DFT results

Eu2Zn4Si3Ge in Amm2 | r2SCAN (remark: doubtful: it includes the strain energy of another functional's geometry) | E_mix (ref. EuZn2Si2 and EuZn2Ge2, both I4/mmm): 1.078 meV atom⁻¹